We ran r2SCAN+rVV10 on the (0001) surface of NaBC (P63/mmc) and found that its surface energy is 1.00 J/m2.

When a (10-1)-oriented monoclinic VTi2O5 surface (C2/c, #15) is calculated with r2SCAN+U+rVV10, the surface energy is 1.53 J/m2.

We ran r²SCAN on a (041)-oriented orthorhombic Ni3Sc2Ge5 surface (Cmc2_1, #36) (spin polarisation off) and found that its surface energy is 1.08 J/m2.

We ran r²SCAN on a (110)-oriented tetragonal Al8Cu4Ca surface (I4/mmm, #139) and found that its surface energy is 1.29 J/m2.

We ran r²SCAN on a (0001)-oriented hexagonal Pt3Zr5 surface (P6_3/mcm, #193) and found that its surface energy is 1.66 J/m2.

We ran r²SCAN on the (010) surface of Rb2ZrAs2 (Ibam) and found that its surface energy is 0.20 J/m2.

We ran r²SCAN on the (10-11) surface of Nb3Mo3SnSi (R3) and found that its surface energy is 2.38 J/m2.

When a (21-30)-oriented hexagonal CoCaOTe surface (P6_3mc, #186) is calculated with r2SCAN+U, the surface energy is 0.47 J/m2.

We ran r²SCAN on the (0001) surface of Sc2Ta2C3 (R-3m) and found that its surface energy is 1.18 J/m2.

We ran r²SCAN on a (0001)-oriented rhombohedral Y4Te2Se surface (R-3m, #166) and found that its surface energy is 0.85 J/m2.

We ran r²SCAN on a (110)-oriented tetragonal ZnFe surface (P4/mmm, #123) and found that its surface energy is 1.84 J/m2.

We ran r²SCAN on the (010) surface of Ru5Si3 (Pbam) and found that its surface energy is 2.37 J/m2.

When a (001)-oriented monoclinic CdAg4Ge2S7 surface (Cc, #9) is calculated with r2SCAN+rVV10, the surface energy is 0.49 J/m2.

We ran r²SCAN on the (111) surface of Cr3AlB4 (Pmmm) and found that its surface energy is 2.41 J/m2.

When a (100)-oriented monoclinic SnCdCu2Te3S surface (Cm, #8) is calculated with r2SCAN+rVV10 (remark: may be polar), the surface energy is 0.50 J/m2.

We ran r²SCAN on the (110) surface of PtCu3 (Pm-3m) and found that its surface energy is 1.88 J/m2.